DFT results

When a MoS₂/CuInP₂Se₆ heterostructure (monolayer on polar monolayer) (2×2 stacked on 1×1, lattice mismatch accommodated by straining the polar layer, when its dipole moment, initially directed away from MoS₂, is reversed) is calculated with HSE06 on r2SCAN+rVV10 geometries (remark: not checked against measurements), the Δ[E_VBM(MoS₂) − E_VBM(polar layer)] is -0.364 eV, the change in ΔE_C (E_C of MoS₂ minus E_C of the polar layer) is -0.397 eV and the atom-averaged electrostatic potential shift, MoS₂ minus polar layer is 0.365 V.

We ran HSE06 on r2SCAN+rVV10 geometries on a MoS₂/CuGaP₂Se₆ heterostructure (monolayer on polar monolayer) (2×2 stacked on 1×1, lattice mismatch accommodated by straining the polar layer, when its dipole moment, initially directed away from MoS₂, is reversed) (remark: not checked against measurements) and found that its Δ[E_VBM(MoS₂) − E_VBM(polar layer)] is -0.303 eV, its change in ΔE_C (E_C of MoS₂ minus E_C of the polar layer) is -0.338 eV and its atom-averaged electrostatic potential shift, MoS₂ minus polar layer is 0.309 V.

When a MoS₂/CuInP₂S₆ heterostructure (monolayer on polar monolayer) (2×2 stacked on 1×1, lattice mismatch accommodated by straining the polar layer, when its dipole moment, initially directed away from MoS₂, is reversed) is calculated with HSE06 on r2SCAN+rVV10 geometries (remark: not checked against measurements), the Δ[E_VBM(MoS₂) − E_VBM(polar layer)] is -0.481 eV, the change in ΔE_C (E_C of MoS₂ minus E_C of the polar layer) is -0.535 eV and the atom-averaged electrostatic potential shift, MoS₂ minus polar layer is 0.501 V.

We ran HSE06 on r2SCAN+rVV10 geometries on monolayer BN on a polar monolayer of α-In2Se3-type In2Te3 (√3×√3 on 1×1 cells, rotated by 30°, the polar layer strained to fit, as the polar layer's dipole switches from away from BN to toward it) (remark: not checked against measurements) and found that its Δ[E_VBM(BN) − E_VBM(polar layer)] is -1.012 eV and its atom-averaged electrostatic potential shift, BN minus polar layer is 1.006 V.